{"compound": "InP", "system": "Si substitutional on In paired with a P-site vacancy, charge +1, Cs symmetry, atom: the defect's Si, with 3 P as neighbours", "method": "r2SCAN", "largest eigenvalue of the on-site force-constant matrix (all other atoms held fixed) [eV/Å²]": 11.8, "second-largest eigenvalue of the single-atom Hessian (all other atoms frozen) [eV/Å²]": 11.8, "on-site force constant along the softest direction (all other atoms fixed) [eV/Å²]": 4.52}
{"compound": "cubic Y₂O₃", "space_group": "Ia3̄", "system": "Hf substitutional on Y paired with interstitial O, charge -1, C1 symmetry, atom: the defect's O, with 1 Hf, 3 Y and 6 O as neighbours", "method": "r2SCAN", "largest eigenvalue of the on-site force-constant matrix (all other atoms held fixed) [eV/Å²]": 18.7, "second-largest eigenvalue of the single-atom Hessian (all other atoms frozen) [eV/Å²]": 14.9, "on-site force constant along the softest direction (all other atoms fixed) [eV/Å²]": 10.4}
{"compound": "alpha-quartz SiO₂", "space_group": "P3₂21", "system": "Al substitutional on Si paired with a S substitutional on O, charge +1, C1 symmetry, atom: the defect's Al, with 4 O as neighbours", "method": "r2SCAN", "remark": "the structure may be metastable in r2SCAN", "largest eigenvalue of the on-site force-constant matrix (all other atoms held fixed) [eV/Å²]": 42.3, "second-largest eigenvalue of the single-atom Hessian (all other atoms frozen) [eV/Å²]": 22.3, "on-site force constant along the softest direction (all other atoms fixed) [eV/Å²]": 12.5}
{"compound": "HfZrO₄", "space_group": "Pc", "system": "Mg substitutional on Hf paired with a Si substitutional on Hf, polar orthorhombic phase, Hf and Zr in alternate (001) planes, charge -2, C1 symmetry, atom: the defect's Si, with 4 O, 1 Zr and 1 Mg as neighbours", "method": "r2SCAN", "largest eigenvalue of the on-site force-constant matrix (all other atoms held fixed) [eV/Å²]": 54.5, "second-largest eigenvalue of the single-atom Hessian (all other atoms frozen) [eV/Å²]": 41.0, "on-site force constant along the softest direction (all other atoms fixed) [eV/Å²]": 29.4}
{"compound": "ZrSiO4", "space_group": "I41/amd", "system": "F on O's site next to P on Si's site, charge 0, Cs symmetry, atom: the defect's F, with 2 Zr and 2 O as neighbours", "method": "r2SCAN", "largest eigenvalue of the on-site force-constant matrix (all other atoms held fixed) [eV/Å²]": 14.9, "second-largest eigenvalue of the single-atom Hessian (all other atoms frozen) [eV/Å²]": 8.55, "on-site force constant along the softest direction (all other atoms fixed) [eV/Å²]": 2.49}
{"compound": "diamond-cubic Ge", "space_group": "Fd-3m", "system": "interstitial F next to interstitial F, at the measured lattice, charge 0, C2h symmetry, atom: one of the defect's two F, with 2 Ge and 1 F as neighbours", "method": "r2SCAN", "remark": "the cell may be too small", "largest eigenvalue of the on-site force-constant matrix (all other atoms held fixed) [eV/Å²]": 7.93, "second-largest eigenvalue of the single-atom Hessian (all other atoms frozen) [eV/Å²]": 7.68, "on-site force constant along the softest direction (all other atoms fixed) [eV/Å²]": 1.02}
{"compound": "rutile GeO₂", "system": "F substitutional on O paired with a Si substitutional on Ge, charge +1, C2v symmetry, atom: the defect's Si, with 5 O and 1 F as neighbours", "method": "r2SCAN", "largest eigenvalue of the on-site force-constant matrix (all other atoms held fixed) [eV/Å²]": 34.6, "second-largest eigenvalue of the single-atom Hessian (all other atoms frozen) [eV/Å²]": 25.9, "on-site force constant along the softest direction (all other atoms fixed) [eV/Å²]": 25.3}
{"compound": "AlN", "system": "B substitutional on Al paired with a B substitutional on Al, charge +1, C1 symmetry, atom: the defect's B with the longer distance to its nearest N, with 4 N as neighbours", "method": "r2SCAN", "largest eigenvalue of the on-site force-constant matrix (all other atoms held fixed) [eV/Å²]": 20.2, "second-largest eigenvalue of the single-atom Hessian (all other atoms frozen) [eV/Å²]": 16.7, "on-site force constant along the softest direction (all other atoms fixed) [eV/Å²]": 13.2}
{"compound": "3C-SiC", "space_group": "F4̄3m", "system": "interstitial H atom paired with an interstitial H atom, 3C polytype, charge 0, Cs symmetry, atom: the defect's H nearest to Si, with 1 Si as neighbours", "method": "r2SCAN", "largest eigenvalue of the on-site force-constant matrix (all other atoms held fixed) [eV/Å²]": 18.5, "second-largest eigenvalue of the single-atom Hessian (all other atoms frozen) [eV/Å²]": 6.96, "on-site force constant along the softest direction (all other atoms fixed) [eV/Å²]": 6.89, "harmonic zero-point energy difference (H minus D) [meV]": 89}
{"compound": "MgO", "system": "B substitutional on Mg paired with a F substitutional on O, charge +2, Cs symmetry, atom: the defect's F, with 5 Mg as neighbours", "method": "r2SCAN", "largest eigenvalue of the on-site force-constant matrix (all other atoms held fixed) [eV/Å²]": 7.34, "second-largest eigenvalue of the single-atom Hessian (all other atoms frozen) [eV/Å²]": 6.27, "on-site force constant along the softest direction (all other atoms fixed) [eV/Å²]": 6.11}
{"compound": "wurtzite GaN", "space_group": "P63mc", "system": "Si on Ga's site next to a vacancy of Ga, charge 0, C1 symmetry, atom: the defect's Si, with 4 N as neighbours", "method": "r2SCAN", "remark": "the ground state's spin is unsure", "largest eigenvalue of the on-site force-constant matrix (all other atoms held fixed) [eV/Å²]": 38.2, "second-largest eigenvalue of the single-atom Hessian (all other atoms frozen) [eV/Å²]": 27.5, "on-site force constant along the softest direction (all other atoms fixed) [eV/Å²]": 26.1}
{"compound": "CuAu-I ordered InGaAs₂", "space_group": "P4̄m2", "system": "Be substitutional on Ga paired with a S substitutional on As, In and Ga in alternate (001) planes (the real alloy is mostly random), charge 0, Cs symmetry, atom: the defect's Be, with 1 S and 3 As as neighbours", "method": "r2SCAN", "largest eigenvalue of the on-site force-constant matrix (all other atoms held fixed) [eV/Å²]": 5.93, "second-largest eigenvalue of the single-atom Hessian (all other atoms frozen) [eV/Å²]": 5.68, "on-site force constant along the softest direction (all other atoms fixed) [eV/Å²]": 3.11}
{"compound": "cubic BAs", "system": "As-site vacancy paired with an interstitial H atom, charge +1, C3v symmetry, atom: the defect's H, with 1 B as neighbours", "method": "r2SCAN", "largest eigenvalue of the on-site force-constant matrix (all other atoms held fixed) [eV/Å²]": 20.8, "second-largest eigenvalue of the single-atom Hessian (all other atoms frozen) [eV/Å²]": 2.47, "on-site force constant along the softest direction (all other atoms fixed) [eV/Å²]": 2.47, "harmonic zero-point energy difference (H minus D) [meV]": 71}
{"compound": "ferroelectric orthorhombic HfO₂", "system": "C substitutional on O paired with a C substitutional on O, charge -1, at a 4-fold site of O, C1 symmetry, atom: the other of the defect's two C, with 1 C, 4 Hf and 1 O as neighbours", "method": "r2SCAN", "largest eigenvalue of the on-site force-constant matrix (all other atoms held fixed) [eV/Å²]": 29.5, "second-largest eigenvalue of the single-atom Hessian (all other atoms frozen) [eV/Å²]": 21.7, "on-site force constant along the softest direction (all other atoms fixed) [eV/Å²]": 9.73}